First-principles data

compound	space group	system	functional	remark	result
HfPdGe	P21/m	r2SCAN structure, axes b < a < c	LAK	-	product ρλ of resistivity and mean free path (constant mean free path, from the conductivity's mean over directions) 53.5 ×10⁻¹⁶ Ω m²
Hf5NiSb3	P63/mcm	after r2SCAN structural relaxation	r²SCAN + spin-orbit coupling	-	product ρλ of resistivity and mean free path (constant mean free path, along a) 38.2 ×10⁻¹⁶ Ω m²; product ρλ of resistivity and mean free path (constant mean free path, along c) 10.5 ×10⁻¹⁶ Ω m²; product ρλ of resistivity and mean free path (constant mean free path, from the conductivity's mean over directions) 20.4 ×10⁻¹⁶ Ω m²
Mo2RuB2	Pnnm	r2SCAN structure, axes c < a < b	LAK	-	product ρλ of resistivity and mean free path (constant mean free path, along a) 20.4 ×10⁻¹⁶ Ω m²; product ρλ of resistivity and mean free path (constant mean free path, along b) 11.1 ×10⁻¹⁶ Ω m²; product ρλ of resistivity and mean free path (constant mean free path, along c) 8.75 ×10⁻¹⁶ Ω m²; product ρλ of resistivity and mean free path (constant mean free path, from the conductivity's mean over directions) 11.8 ×10⁻¹⁶ Ω m²
Hf2Ni2Sn	P4/mbm	-	RPBE	not checked against measurements; the phonons aren't converged; the lattice has imaginary phonons at 295 K in one or more functionals	product ρλ of resistivity and mean free path (constant mean free path, along a) 37.6 ×10⁻¹⁶ Ω m²; product ρλ of resistivity and mean free path (constant mean free path, along c) 8.38 ×10⁻¹⁶ Ω m²; product ρλ of resistivity and mean free path (constant mean free path, averaged over directions) 17.4 ×10⁻¹⁶ Ω m²
niobium tin carbide MAX phase	-	after r2SCAN structural relaxation	r2SCAN	-	product ρλ of resistivity and mean free path (constant mean free path, along a) 9.79 ×10⁻¹⁶ Ω m²; product ρλ of resistivity and mean free path (constant mean free path, along c) 18.1 ×10⁻¹⁶ Ω m²; product ρλ of resistivity and mean free path (constant mean free path, from the conductivity's mean over directions) 11.6 ×10⁻¹⁶ Ω m²
Y5Si3H	P63/mcm	r2SCAN structure	PBEsol	a lower, magnetic state may exist	product ρλ of resistivity and mean free path (constant mean free path, along a) 38.3 ×10⁻¹⁶ Ω m²; product ρλ of resistivity and mean free path (constant mean free path, along c) 20.4 ×10⁻¹⁶ Ω m²; product ρλ of resistivity and mean free path (constant mean free path, from the conductivity's mean over directions) 29.7 ×10⁻¹⁶ Ω m²
Ti2AlC MAX phase	P63/mmc	after r2SCAN structural relaxation	HSE06	-	product ρλ of resistivity and mean free path (constant mean free path, along a) 12.5 ×10⁻¹⁶ Ω m²; product ρλ of resistivity and mean free path (constant mean free path, along c) 54.5 ×10⁻¹⁶ Ω m²; product ρλ of resistivity and mean free path (constant mean free path, from the conductivity's mean over directions) 16.8 ×10⁻¹⁶ Ω m²
LiSr2Ge3	Fddd	structure optimized with r2SCAN, axes chosen so that c > b > a	PBEsol	-	product ρλ of resistivity and mean free path (constant mean free path, along a) 123 ×10⁻¹⁶ Ω m²; product ρλ of resistivity and mean free path (constant mean free path, along b) 83.1 ×10⁻¹⁶ Ω m²; product ρλ of resistivity and mean free path (constant mean free path, along c) 149 ×10⁻¹⁶ Ω m²; product ρλ of resistivity and mean free path (constant mean free path, from the conductivity's mean over directions) 112 ×10⁻¹⁶ Ω m²
Sr2Pt2Cd	Immm	r2SCAN structure, axes a < b < c	r2SCAN	-	product ρλ of resistivity and mean free path (constant mean free path, along a) 13.2 ×10⁻¹⁶ Ω m²; product ρλ of resistivity and mean free path (constant mean free path, along b) 14.5 ×10⁻¹⁶ Ω m²; product ρλ of resistivity and mean free path (constant mean free path, along c) 24.6 ×10⁻¹⁶ Ω m²; product ρλ of resistivity and mean free path (constant mean free path, from the conductivity's mean over directions) 16.2 ×10⁻¹⁶ Ω m²
Sc3PbC	Pm-3m	after r2SCAN structural relaxation	r²SCAN + spin-orbit coupling	-	product ρλ of resistivity and mean free path (constant mean free path) 20.2 ×10⁻¹⁶ Ω m²
LuSn2	Cmcm	r2SCAN structure, axes c < a < b	r2SCAN	-	product ρλ of resistivity and mean free path (constant mean free path, along a) 16.2 ×10⁻¹⁶ Ω m²; product ρλ of resistivity and mean free path (constant mean free path, along b) 19.0 ×10⁻¹⁶ Ω m²; product ρλ of resistivity and mean free path (constant mean free path, along c) 11.6 ×10⁻¹⁶ Ω m²; product ρλ of resistivity and mean free path (constant mean free path, from the conductivity's mean over directions) 15.0 ×10⁻¹⁶ Ω m²
AlB2-type hafnium diboride	P6/mmm	after r2SCAN structural relaxation	HSE06	-	product ρλ of resistivity and mean free path (constant mean free path, along a) 20.8 ×10⁻¹⁶ Ω m²; product ρλ of resistivity and mean free path (constant mean free path, along c) 22.6 ×10⁻¹⁶ Ω m²; product ρλ of resistivity and mean free path (constant mean free path, from the conductivity's mean over directions) 21.4 ×10⁻¹⁶ Ω m²